cubic BaIrIn<sub>3</sub> (Pm-3m) by r2SCAN meta-GGA (remark: metallic, and in good metals electrons carry most of the heat) -> bulk modulus divided by modulus of rigidity 2.27, longitudinal sound velocity v<sub>L</sub> 3.73 km/s, transverse elastic wave velocity v<sub>t</sub> 1.97 km/s, average sound velocity 2.20 km/s, characteristic Debye temperature Θ 215 K, theoretical minimum κ<sub>L</sub> 0.46 W/mK
rhombohedral Rb<sub>2</sub>Zn<sub>3</sub>AcF<sub>12</sub> (R-3m) by r2SCAN meta-GGA -> ΔH<sub>f</sub> -2.99 eV atom⁻¹
trigonal Sc<sub>3</sub>MgIr<sub>8</sub> (P3m1) by r2SCAN meta-GGA -> Fermi-level density of states g(E<sub>F</sub>) in the presence of SOC 0.54 per eV per atom, E<sub>coh</sub> (SOC) 6.15 eV atom⁻¹
BaFeCr2O8 (C2/m) by r²SCAN+U -> principal EFG component V<sub>zz</sub> at the Cr site 2.05 ×10²¹ V/m², η of the EFG at Cr 0.03, magnitude of C<sub>Q</sub>(Cr) 7.43 MHz, highest Cr NQR frequency 3.71 MHz
Ba4N2F (R-3m) by r²SCAN+rVV10 -> volume-specific absorption cross-section σ<sub>abs</sub>/V of a small sphere in H₂O (400–700 nm) 10 μm²/μm³, volume-specific absorption cross-section σ<sub>abs</sub>/V of a small sphere in H₂O (700–1350 nm) 2.3 μm²/μm³
Gd2Si2O7 (P21/c) by HSE06 hybrid DFT -> calculated E<sub>g</sub>^dir 6.44 eV
tetragonal LiSrN (P4<sub>2</sub>/mmc) by r²SCAN shifted to the HSE06 gap -> index of refraction at 589 nm for light polarized perpendicular to the c-axis 2.56, n (E ∥ c, λ = 589 nm) 3.02
orthorhombic Hf<sub>5</sub>Ru<sub>6</sub>Sb (Immm) by r2SCAN meta-GGA -> mean interband ε″ (800–2500 nm) 18
monoclinic Tl<sub>2</sub>MnBr<sub>5</sub> (Cm) by r²SCAN+U+rVV10 -> Tl 6s electron count per atom (filled states) 2.0, Tl 6s-band center vs. VBM (occupied states) -3.77 eV, Tl 6p electron count per atom (filled states) 0.8, Mn 3d electron count per atom (filled states) 5.2, Mn 3d-band center vs. VBM (occupied states) -3.77 eV, Br 4p electron count per atom (filled states) 5.4
rhombohedral RbPrIn<sub>2</sub>Br<sub>6</sub> (R3) by r²SCAN+rVV10 (remark: 4f levels left out) -> E above hull 85 meV atom⁻¹, density 4.10 g/cm^3
tetragonal Sc<sub>2</sub>Ni<sub>4</sub>AlSi<sub>3</sub> (P-4m2) by r2SCAN meta-GGA -> N_3d(E<sub>F</sub>) of Sc in states/(eV·Sc atom) 0.75, N_3d(E<sub>F</sub>) of Ni in states/(eV·Ni atom) 0.57, N_3p(E<sub>F</sub>) of Al in states/(eV·Al atom) 0.29, N_3p(E<sub>F</sub>) of Si in states/(eV·Si atom) 0.34
cubic ordered Sr<sub>0.5</sub>Ca<sub>0.5</sub>Ni<sub>2</sub> (F-43m) by r2SCAN meta-GGA -> nearest-neighbour Ni–Ni distance 2.54 Å, shortest Ca–Ni bond length 3.00 Å, shortest Sr–Ni bond length 3.00 Å
orthorhombic PdRh<sub>2</sub>Te<sub>2</sub> (Ibam) by r2SCAN meta-GGA -> ΔH<sub>f</sub> -0.30 eV atom⁻¹
Y2ScZrAs4 (P2/m) by r2SCAN meta-GGA -> volume-specific absorption cross-section σ<sub>abs</sub>/V of a small sphere in H₂O (400–700 nm) 12 μm²/μm³, volume-specific absorption cross-section σ<sub>abs</sub>/V of a small sphere in H₂O (700–1350 nm) 7.4 μm²/μm³
Sc5As2P2 (Cmce) by r2SCAN meta-GGA -> local magnetic moment on As -0.03 μB
C14H15NO2 (P-1) by r²SCAN+rVV10 -> E above hull 195 meV atom⁻¹, atomization energy per atom 4.93 eV atom⁻¹, density 1.42 g/cm^3
cubic La<sub>6</sub>In<sub>2</sub>CO (Fm-3m) by r2SCAN meta-GGA -> average volume per atom 27.6 Å³ per atom
trigonal Ti<sub>2</sub>V<sub>4</sub>O<sub>9</sub> (P-3c1) by r²SCAN+U -> pressure derivative of the band gap 2.0 meV/GPa, calculated band gap volume deformation potential -0.43 eV, calculated hydrostatic deformation potential of the lowest direct gap (dE/d ln V) -0.43 eV, d ln M/d ln V 0.38, bulk modulus −V(∂P/∂V) 209 GPa
orthorhombic V<sub>6</sub>PtAl<sub>5</sub> (Immm) by r2SCAN meta-GGA -> ΔH<sub>f</sub> -0.47 eV atom⁻¹
trigonal RbLiPdCl<sub>6</sub> (P312) by r²SCAN+rVV10 -> principal EFG component V<sub>zz</sub> at the Rb site -4.13 ×10²¹ V/m², η of the EFG at Rb 0.00, magnitude of C<sub>Q</sub>(Rb) 13.3 MHz, highest Rb NQR frequency 6.66 MHz, principal EFG component V<sub>zz</sub> at the Li site 0.025 ×10²¹ V/m², η of the EFG at Li 0.00
monoclinic KCd<sub>2</sub>P<sub>3</sub>O<sub>10</sub> (P2<sub>1</sub>/m) by r²SCAN+SOC -> spin-orbit-induced spin splitting in the valence band 0.00 meV, coefficient α of the SOC-induced valence-band spin splitting 0.00 eV Å, energy separation of the spin-split conduction bands 0.00 meV, spin-splitting coefficient α<sub>CB</sub> 0.00 eV Å
CsRb3K2Sb2 (P3m1) by r²SCAN+rVV10 -> ΔH<sub>f</sub> -0.55 eV atom⁻¹
Mn7FeO10Cl3 (Fm-3m) by r²SCAN+U -> CBM effective mass 1.10 m₀
Mg2Pt3Ga2 (R-3m) by r2SCAN meta-GGA -> incompressibility 134 GPa
rhombohedral Li<sub>4</sub>CuH<sub>5</sub> (R-3m) by r2SCAN meta-GGA -> CBM effective mass 0.23 m₀
monoclinic Sr<sub>2</sub>Pd<sub>6</sub>Bi (C2/m) by r2SCAN meta-GGA -> imaginary part of the interband dielectric function at 3 eV 9.0, imaginary part of the interband dielectric function at 5 eV 5.4
triclinic TlIrH<sub>2</sub>Cl<sub>8</sub> (P-1) by r²SCAN+SOC -> spin-orbit-induced spin splitting in the valence band 0.00 meV, coefficient α of the SOC-induced valence-band spin splitting 0.00 eV Å, energy separation of the spin-split conduction bands 0.00 meV, spin-splitting coefficient α<sub>CB</sub> 0.00 eV Å
CsK2ScI6 (R3) by r²SCAN+rVV10 -> ΔH<sub>f</sub> -1.56 eV atom⁻¹
triclinic C<sub>15</sub>H<sub>13</sub>BrO<sub>4</sub> (P-1) by r²SCAN+rVV10 -> ΔH<sub>f</sub> -0.23 eV atom⁻¹
Ba3Mn2TaO9 (C2/m) by HSE06 hybrid DFT -> calculated E<sub>g</sub>^dir 1.78 eV, calculated E<sub>gap</sub> with SO coupling 1.76 eV
triclinic C<sub>15</sub>H<sub>10</sub>Br<sub>2</sub>O (P-1) by r²SCAN+rVV10 shifted to the HSE06 gap -> refractive index extrapolated to infinite wavelength 1.81, electronic dielectric constant 3.29, 589 nm refractive index 1.86, zero-frequency electronic birefringence Δn(0) 0.153, 589 nm birefringence 0.172, V<sub>d</sub> 24
monoclinic Ba<sub>2</sub>Co<sub>2</sub>ClF<sub>7</sub> (P2<sub>1</sub>/m) by r²SCAN+U -> ΔH<sub>f</sub> -3.15 eV atom⁻¹